{"formula": "cubic Y2O3", "sg": "Ia-3", "case": "Ge on Y's site next to Zr on Y's site, charge +1, spin 1/2, on the Y site with 6 O at a mean 2.28 Å and the Y site with 6 O at a mean 2.28 Å, about C1 symmetry", "xc": "DD-PBE0 on HSE06 geometries", "remark": "this charge is never the stable one", "net spin on all the Ge atoms [electrons]": 0.48, "net spin on all the O atoms [electrons]": 0.49, "net spin on all the Y atoms [electrons]": 0.02, "net spin on all the Zr atoms [electrons]": 0.01}